Simulation summary

Crystal, Space group, Theory, Bader partial charge averaged over Eu sites [e], Bader partial charge averaged over Ir sites [e], Bader partial charge averaged over O sites [e]
europium iridium oxide (Eu3IrO7), Cmcm, r²SCAN, 2.05, 2.09, -1.17